Calculated properties

| crystal | space group | functional | result |
|---|---|---|---|
| AgTa2Se2S4 | C2/m | r²SCAN+rVV10 | field gradient Vzz (Se) -9.30 ×10²¹ V/m²; field gradient's asymmetry (Se) 0.67 |
| SrPH | #11 | DFT-r2SCAN | field gradient Vzz (Sr) -0.83 ×10²¹ V/m²; field gradient's asymmetry (Sr) 0.17; quadrupole coupling size (Sr) 6.10 MHz; highest NQR line (Sr) 1.02 MHz; field gradient Vzz (P) 10.6 ×10²¹ V/m²; field gradient's asymmetry (P) 0.00 |